First-principles data

| Formula | Symmetry | Functional | Remark | Mixing energy relative to BaSr3Sb2O and BaPb3Sb2O in the I4mm structure [meV per atom] |
|---|---|---|---|---|
| Pb2SrBaSb2O | Imm2, No. 44 | SevenNet-0 (machine-learned potential) | doubtful: the cell and its end members may not have kept one structure | -56.61 |